Calculated properties

r²SCAN shifted to the HSE06 gap + spin-orbit coupling run on Bi2Se3 in P21/m finished: zero-frequency electronic refractive index = 4.21, electronic part of the relative permittivity (εel) = 17.7, real refractive index (589 nm) = 4.78, optical birefringence (λ → ∞) = 0.412, optical birefringence at 589 nm = 0.282, direct absorption edge (α = 1 μm⁻¹) = 0.88 eV [lab value: Bi2Se3 (R-3m): electronic permittivity 29 (in the basal plane, 298 K, from oscillator fit, free-carrier term separated, infrared reflectance)]
r2SCAN run on Y7Ge3N2 in Cmmm finished: plasma frequency = 3.25 eV, Fermi velocity vF (rms) = 4.33 ×10⁵ m/s, figure of merit ρ0λ = 20.5 ×10⁻¹⁶ Ω m², smallest intraband plasma frequency = 3.02 eV, maximum plasma frequency = 3.47 eV, figure of merit ρλ along the optimal transport axis = 17.7 ×10⁻¹⁶ Ω m²
r2SCAN run on SrCu2Au4 in I4/mmm finished: absorption cross section per unit volume of a small sphere in water from 400 to 700 nm = 24 μm²/μm³, absorption cross section per unit volume of a small sphere in water from 700 to 1350 nm = 4.1 μm²/μm³
r2SCAN run on SrEu2Ti2O7 in I4/mmm, 151Eu Mössbauer spectrum finished: δ(Eu) relative to EuF3 = -10.0 mm/s, quadrupolar coupling constant at the Eu nucleus = -18.58 mm/s, zz component of the Eu electric-field-gradient tensor in its principal axis system = -14.8 ×10²¹ V/m², asymmetry parameter of the electric field gradient at Eu = 0.02
HSE06 run on C3H6KNO5 in P21/c finished: computed energy band gap = 6.19 eV
r2SCAN run on CeRu2Si2 in I4/mmm finished: slope of ln(magnetic moment) vs. ln(volume) = 0.95, K = 135 GPa
HSE06 run on CsCuZnF6 in P312 finished: computed energy band gap = 3.78 eV
r2SCAN run on YPd8Au2 in C2/m finished: formation energy = -0.37 eV atom⁻¹
r²SCAN+U+rVV10 run on CoHPO3·H2O in Pca21 finished: density-of-states mass md* for holes = 11 m_e, effective density of states at the valence band edge at 300 K = 9.2e+20 per cm³, VB1–VB2 splitting in the spin channel of the VBM = 0.00 eV
r²SCAN+rVV10 shifted to the HSE06 gap run on C6H14Cl3N2NaO8 in P-1 finished: refractive index na at 589 nm = 1.55, 589 nm refractive index for polarization 33° off the c-axis = 1.77, refractive index n at 20° from [010] (λ = 589 nm) = 1.79
r²SCAN+rVV10 run on FrK2At3 in P-3m1 finished: formation energy = -1.49 eV atom⁻¹
r2SCAN run on Y6PdS4 in Cmcm finished: mean atomic volume = 22.9 Å3/atom
r2SCAN run on Y2Fe17C3 in R-3m finished: μ0M = 1.78 T, P(EF) = 39 % [lab value: Y2Fe17C3 (phase not stated): saturation magnetisation 1.26 T]
r2SCAN run on Rh5Pt in Amm2 finished: density of states at the Fermi level with spin-orbit coupling = 1.68 per eV per atom, E_coh with spin-orbit coupling = 5.19 eV atom⁻¹
r2SCAN run on Zr2CuGa3 in Cm finished: imaginary dielectric function ε2 (interband only) at 3 eV = 17, imaginary dielectric function ε2 (interband only) at 5 eV = 14
r2SCAN run on Ba2MgGa3Al4 in P-4m2 (remark: metallic, and in good metals electrons carry most of the heat) finished: ratio of bulk to shear moduli (K/G) = 1.31, vl = 4.87 km/s, speed of sound (transverse waves) = 3.00 km/s, mean sound velocity vm = 3.31 km/s, Debye temp. = 344 K, amorphous limit of the lattice thermal conductivity = 0.74 W/m·K